Simulation summary

An atomically thin sheet of CrTaTe4 [No. 31] (1 layer) was studied in rev-vdW-DF2, where its average nearest-neighbor distance equals 2.711 Å, its thickness d from the bottommost to the topmost atom equals 3.673 Å, its lattice parameter a equals 3.688 Å and its lattice parameter b equals 6.414 Å. BiAs(11-20) [No. 160] (4.2 Å film) was studied in DFT-PBEsol, where its average nearest-neighbor distance equals 2.766 Å, its slab thickness between the outermost nuclei equals 2.048 Å and its shortest interatomic distance equals 2.766 Å. Within DFT-PBEsol, SnSi3C4(11-20) [No. 156] (4.8 Å film) is found to have an average nearest-neighbor distance of 1.856 Å, a slab thickness between the outermost nuclei of 3.794 Å and a shortest interatomic distance of 1.768 Å. CdScInO4(11-20) [No. 160] (7.0 Å film) was studied in DFT-PBE, where its average nearest-neighbor distance equals 2.083 Å, its slab thickness between the outermost nuclei equals 5.770 Å and its shortest interatomic distance equals 1.923 Å.